Calculated properties

CrFe4Pd (F-43m) by r²SCAN => 3d orbital population per Cr atom (occupied states) 4.9, centroid of the occupied Cr 3d PDOS (EF = 0) -2.40 eV, 3d orbital population per Fe atom (occupied states) 6.7, centroid of the occupied Fe 3d PDOS (EF = 0) -2.70 eV, 4d orbital population per Pd atom (occupied states) 9.3, centroid of the occupied Pd 4d PDOS (EF = 0) -3.40 eV
C10H15NO2S (P21, monoclinic) by r2SCAN+rVV10 => elastic stiffness constant C46 0.1 GPa
Ba2CrTaS6 (R-3m, rhombohedral) by r²SCAN => sulfur 3p band centre (filled states only, valence band top at zero) -2.62 eV
C30H36N2O2 (P-1, triclinic) by r2SCAN+rVV10 => energy offset between the first and second valence bands 0.04 eV